With r²SCAN+rVV10 on r²SCAN geometries, we obtain for an extra Ag atom in organosilicate glass (SiCOH) with one methyl group to each Si (net charge -1, Fermi energy at midgap, cell average over ground-state sites) (remark: not checked against measurements; the glass is a bond-switching model) a solution energy (against bulk Ag) of 3.90 eV and a solution energy (against a free Ag atom) of 0.73 eV.
Calculations on S trapped at a vacancy of Si in titanium monosilicide (Pnma, #62) (S coordination: 7 Ti + 2 Si, incl. E_f of the Si vacancy, μ_S from S2(g), μ_Si from elemental Si) with r²SCAN+rVV10 on rescaled r²SCAN geometries (remark: not checked against measurements) yield a solution energy (without zero-point energy) of -0.46 eV and a solution energy (with zero-point energy from r2SCAN) of -0.43 eV.
Calculations on an extra Pd atom in hydrogenated amorphous silicon nitride (SiN:H) with 20% H (charge +2, Fermi level at mid-gap, mean over cells' lowest sites) with HSE06 on r²SCAN geometries (remark: not checked against measurements; the glass is a bond-switching model; the guest binds to a flaw of the glass in some cells) yield a solution energy (against a free Pd atom) of 0.01 eV.
Calculations on a Cr_{Ru} center in ruthenium aluminide (Pm-3m, #221) (element-rich limits at μ_i = μ_i(pure element) or where a vacancy formation energy reaches zero, other compounds neglected) with RPBE on r²SCAN geometries (remark: not checked against measurements) yield a solution energy (Ru-rich, Cr from bulk Cr) of 0.83 eV and a solution energy (Al-rich, Cr from bulk Cr) of -0.44 eV.